Simulation summary

At the DFT-PBEsol level, In2O6ScY (space group R3, No. 146) shows a computed band gap of 2.7 eV.
At the DFT-PBE level, BrCl3Cs2Rb2 (space group P4mm, No. 99) shows a B0 of 15 GPa.